{"compound": "TaNb3P4", "space_group": "C2/m", "method": "PBEsol", "volume [Å³ per atom]": 15.9}
{"compound": "PtNi4Cu5", "space_group": "P4/mmm", "method": "r²SCAN", "remark": "doubtful", "density of states within about 0.2 eV of the Fermi level [states/eV per atom]": 0.831, "spin polarisation near the Fermi level [%]": -59.60}